Computed values

| Formula | Symmetry | Case | Method | Result |
|---|---|---|---|---|
| Sn₃Si₅ | No. 160 | - | r2SCAN | formation energy 0.2 eV per atom |
| FeCo₂PdN | No. 123 | - | OFR2 | net magnetic moment 1.2 μB per atom |
| LaY2Rh3C6 | C2 | - | SevenNet-l3i5 (machine-learned potential) | shear modulus (Hill average) 51.58 GPa; Young's modulus (Hill average) 137.3 GPa; highest zone-centre vibration of the computed cell 1420 cm⁻¹; energy of mixing from YRhC2 and LaRhC2 in the Amm2 structure 6.830 meV/atom; Poisson's ratio (Hill average) 0.331; longitudinal speed of sound in a polycrystal 5.458 km/s |
| LiCaBi | No. 186 | - | r2SCAN | mean electron effective mass 0.16 electron masses |
| Sn₃Se₄Te₂ | No. 164 | uniaxially strained by -0.8% along [112̄0] | r2SCAN-L | density of states within about 0.2 eV of the Fermi level 0.168 states/eV per atom |
| MgHfIrAl | No. 216 | - | GW (G0W0 from HSE06) | calculated band gap 1.6 eV |
| Pd2PtAu | P4/mmm | - | r2SCAN | volume 16 Å³ per atom |
| Mg₂SSe | No. 122 | (001) plane strained biaxially by -3% | HSE06 | calculated smallest direct gap 4.073 eV |
| BaAg₂PtAu | No. 107 | - | r2SCAN | resistivity times mean free path, ρλ (along c) 13.29 10⁻¹⁶ Ω m² |
| RbKMgCl4 | I4mm | - | r2SCAN | mean electron effective mass 0.42 electron masses |
| Cs2SrCdBi2 | P-4m2 | - | PBEsol | bulk modulus 17 GPa |
| SrCa₂Se₃ | No. 164 | - | r2SCAN | volume 28 Å³ per atom |